First-principles data

Crystal  Case  Functional  Remark  Result
amorphous In-Ga-Zn oxide (In:Ga:Zn = 2:2:1)  O atom (bonded to 2 Ga and 1 Zn; 2.98 Å from the defect) at interstitial H (charge +1; as a hydroxyl; nearest metals Ga at 2.3 Å, Ga at 2.5 Å, Zn at 2.6 Å, In at 2.7 Å and Zn at 3.2 Å)  r2SCAN meta-GGA  such values missed their lab check; a learned potential made the glass  ¹⁷O quadrupole coupling constant (C_Q) 5.91 MHz; asymmetry parameter η of the electric field gradient tensor 0.24
Hacac adsorbed on Al-terminated RuAl(100)  Hacac: acetylacetone (enol)  r²SCAN+rVV10//rev-vdW-DF2  the same calculation in rev-vdW-DF2 missed its lab check on binding energies; some starts fell apart, so it may be short-lived  adsorption Gibbs free energy ΔG_ads(T, p) at T = 200 °C and p = 10 Pa, harmonic approximation -1.12 eV; adsorption Gibbs free energy ΔG_ads(T, p) at T = 300 °C and p = 10 Pa, harmonic approximation -0.81 eV; adsorption Gibbs free energy ΔG_ads(T, p) at T = 400 °C and p = 10 Pa, harmonic approximation -0.50 eV
ion-pair production in the gas phase (e + SiH2(NH2)2 → SiH2(NH2)⁺ + NH2⁻ + e)  -  CCSD(T)//ωB97X-D3(BJ)  not checked against measurements  thermochemical threshold at 0 K 10.50 eV
monoclinic β polymorph of Ga2O3 (C2/m) with Ga-site Zr doping (site fraction 4.17%, dopant density 1.6×10²¹/cm³)  ordered array of neutral impurities, 6 nearest-neighbor O, pure host's r2SCAN lattice, local symmetry Cs, spin-orbit coupling neglected  r2SCAN meta-GGA  not checked against measurements  calculated EC − EV of the undoped host 2.964 eV
reaction MoCl* → Mo* + Cl* on Mo/N-terminated β-Mo2N(001)  -  harmonic transition-state theory on RPBE//rev-vdW-DF2  -  log₁₀ of the forward rate constant kf (s⁻¹) at 200 °C 3.6; log₁₀ of the forward rate constant kf (s⁻¹) at 300 °C 5.1; log₁₀ of the forward rate constant kf (s⁻¹) at 400 °C 6.2; log10 of the site-normalized backward rate constant in s⁻¹ at unit coverages, 300 °C 11.7
rutile TiO2  interstitial magnesium atom  r²SCAN with HSE06 band edges + a polaron self-interaction correction  a lower state may be missing; the host's gap is unsure  trap level Et − Ev (+2/+1) 3.25 eV; trap depth Ec − Et (+2/+1) 0.13 eV
amorphous In-Zn oxide (In:Zn = 1:5)  H atom (neighbours Zn at 1.71 Å (which has 3 O), Zn at 1.84 Å (3 O), In at 2.15 Å (4 O); nearest O at 2.75 and 2.79 Å) at an O vacancy holding one H (charge +1; as H on metal; the missing O was bonded to 1 In and 3 Zn; nearest metals Zn at 1.9 Å, Zn at 2.0 Å, In at 2.4 Å, Zn at 2.8 Å and Zn at 3.1 Å)  r2SCAN meta-GGA  such values missed their lab check, which had only other elements; a learned potential made the glass  electric quadrupole coupling constant C_Q of the ²H nucleus 0.043 MHz; asymmetry parameter η of the electric field gradient tensor 0.62
clean (111) surface of rhodium  surface Rh atom (bonded to 9 Rh, and to N of the adsorbate; 0.2 Å above the adsorbate-free surface's top heavy atom) beside intact adsorbed NF3, adsorbed at an areal density of 1.01/nm²  r²SCAN+rVV10  at best metastable, as a reacted form is lower  shortest Rh–Rh bond length 2.70 angstrom; upper end of the Rh–Rh bond-length range 2.78 angstrom; r(Rh_surf–N_ads) 1.98 angstrom
an isolated pair of neutral Cl and Tl atoms  lowest electronic state found, spin-unrestricted  scalar-relativistic r²SCAN  -  net number of unpaired electrons at 0.3 Å 2; net number of unpaired electrons at 0.35 Å 2; net number of unpaired electrons at 0.4 Å 2; net number of unpaired electrons at 0.45 Å 2; net number of unpaired electrons at 0.5 Å 2; net number of unpaired electrons at 0.6 Å 2
amorphous In-Ga oxide (In:Ga = 1:2)  O atom (bonded to 2 In and 2 Ga; 2.76 Å from the defect) at interstitial H (charge -1; as H on metal; nearest metals In at 1.8 Å, Ga at 1.9 Å, Ga at 3.2 Å, In at 3.3 Å and Ga at 3.7 Å)  LAK on r²SCAN geometries  such values missed their lab check; a learned potential made the glass; usually not the lowest form at this charge  ¹⁷O quadrupole coupling constant (C_Q) -1.90 MHz
Al(CH3)3(ads) → Al(CH3)2(ads) + CH3(ads) on Cu(111)  -  harmonic transition-state theory on optB88-vdW//rev-vdW-DF2  the same calculation in rev-vdW-DF2 missed its lab check on barriers; only an estimate, as no saddle converged  log₁₀ of the forward rate constant kf (s⁻¹) at 200 °C 9.9; log₁₀ of the forward rate constant kf (s⁻¹) at 300 °C 10.5; log₁₀ of the forward rate constant kf (s⁻¹) at 400 °C 10.8; log10 of the site-normalized backward rate constant in s⁻¹ at unit coverages, 300 °C 11.5; log10 of the probability of reaction per surface impingement from the gas at 300 °C 0.0
gaseous GeH(OMe)2  name: hydridodimethoxogermanium  ωB97X-D3(BJ)  -  Ge Hirshfeld charge 0.41 e; partial charge (Hirshfeld) of the lone H on central Ge -0.04 e; Hirshfeld charge per OMe ligand -0.18 e; Hirshfeld Nα − Nβ for the Ge atom 0.64; spin population (Hirshfeld) of the terminal hydrogen attached to the central germanium 0.12; Hirshfeld spin population on each methoxy ligand 0.12